Calculated properties

Calculations on Al<sub>2</sub>GaB<sub>3</sub>As<sub>6</sub> (P3m1, trigonal) with MACE-MPA-0 (machine-learned potential) yield a shear modulus (Hill average) of 35.84 GPa, a Young's modulus (Hill average) of 92.78 GPa, an elastic constant C11 of 117.4 GPa, an elastic constant C12 of 52.70 GPa, an elastic constant C13 of 43.50 GPa and an elastic constant C33 of 167.5 GPa. Calculations on Si<sub>7</sub>Ge (P-43m, cubic) with LDA yield a shear modulus (Hill average) of 60.47 GPa, a Young's modulus (Hill average) of 148.2 GPa, an elastic constant C11 of 150.7 GPa, an elastic constant C12 of 59.70 GPa and an elastic constant C44 of 73.15 GPa. Calculations on Tl2BrCl (P4/mmm) with PET-MAD-S 1.6 (machine-learned potential) yield a shear modulus (Hill average) of 8.83 GPa, a Young's modulus (Hill average) of 23.39 GPa, an elastic constant C11 of 33.54 GPa, an elastic constant C12 of 19.99 GPa, an elastic constant C13 of 13.27 GPa and an elastic constant C33 of 40.52 GPa. Calculations on Cs3Ti2CrF12 (Amm2) with PET-OMat-S (machine-learned potential) yield a shear modulus (Hill average) of 12.27 GPa and a Young's modulus (Hill average) of 31.24 GPa.